formula & system & method & remark & result \\
\hline
anatase TiO2 with 3 B for Ti and 1 interstitial B in 12 formula units & lowest arrangement found, stress-free, space group P1, the ideal anatase cell's axes a ≤ b & PBEsol on r2SCAN+rVV10 geometries & not checked against measurements & average Born effective charge of Ti along the a axis 5.76 e; mean titanium dynamical effective charge along the b axis 5.52 e; avg. Ti Born effective charge (BEC, cc component) 5.05 e; average Born effective charge of B along the a axis 3.30 e; mean boron dynamical effective charge along the b axis 2.87 e; avg. B Born effective charge (BEC, cc component) 2.27 e \\
perovskite-type BaTiO₃ in which yttrium replaces 3 of the barium atoms and aluminum replaces 3 of the titanium atoms in 8 formula units & one SQS supercell relaxed to zero stress, P1 symmetry, pseudocubic a ≤ b ≤ c & PBEsol on r2SCAN+rVV10 geometries & not checked against measurements & average Born effective charge of Ti along the a axis 5.85 e; mean titanium dynamical effective charge along the b axis 6.36 e; avg. Ti Born effective charge (BEC, cc component) 6.23 e; average Born effective charge of Al along the a axis 3.94 e; mean aluminum dynamical effective charge along the b axis 3.32 e; avg. Al Born effective charge (BEC, cc component) 3.30 e \\